Computed values

ScMo₂C₃ (P6₃/mmc, No. 194), spin-orbit: if heavy by r²SCAN with the coupling to phonons → Sommerfeld constant from r2SCAN with any spin-orbit coupling correction included 9.40 mJ/(mol K²)